Computed values

- CaSn(AsO4)2 (space group C2/m): an independent-particle absorption spectrum (r2SCAN, shifted to HSE06's gap) refractive-index anisotropy at 589 nm 0.059, n at 589 nm 1.78, calculated absorption onset offset E_onset − Eg 0.53 eV
- 1T-TiSe2: r²SCAN magnetic moment per atom 0.00 μB per atom